{"formula": "Mo (molybdenum)", "sg": "No. 229", "case": "ordered substitutional alloy with V occupying 1/16 of the Mo sites, neutral Mo₁₅V supercell, space group Pm-3m, uniaxial tension along [100], transverse stresses relaxed", "xc": "DFT (r2SCAN)", "transverse strain (along [010], at 15% tensile strain) [%]": -4.2, "transverse strain (along [010], at 17.5% tensile strain) [%]": -5.1}
{"formula": "Be (beryllium)", "sg": "No. 194", "case": "under uniaxial tension along [10-10], all other stress components relaxed", "xc": "DFT (r2SCAN)", "transverse strain (perpendicular to the load and to [-12-10], at 1% tensile strain) [%]": 0.0, "transverse strain (perpendicular to the load and to [-12-10], at 2.5% tensile strain) [%]": -0.1, "transverse strain (perpendicular to the load and to [-12-10], at 5% tensile strain) [%]": -0.2, "transverse strain (perpendicular to the load and to [-12-10], at 7.5% tensile strain) [%]": -0.4, "transverse strain (perpendicular to the load and to [-12-10], at 10% tensile strain) [%]": -0.6, "transverse strain (perpendicular to the load and to [-12-10], at 12.5% tensile strain) [%]": -1.0}
{"formula": "SiO₂ (silicon(IV) oxide)", "sg": "No. 136", "case": "rutile-type, tension parallel to [001] (other stress components fully relaxed)", "xc": "DFT (r2SCAN)", "remark": "past the first instability in r2SCAN", "transverse strain (perpendicular to the load and to [100], at 32.5% tensile strain) [%]": -5.7}
{"formula": "AlN", "sg": "F-43m", "case": "in tension along [100], other stresses relaxed", "xc": "DFT (r2SCAN)", "transverse strain (along [010], at 1% tensile strain) [%]": -0.3, "transverse strain (along [010], at 2.5% tensile strain) [%]": -0.8, "transverse strain (along [010], at 5% tensile strain) [%]": -1.5, "transverse strain (along [010], at 7.5% tensile strain) [%]": -2.2, "transverse strain (along [010], at 10% tensile strain) [%]": -2.8, "transverse strain (along [010], at 12.5% tensile strain) [%]": -3.2}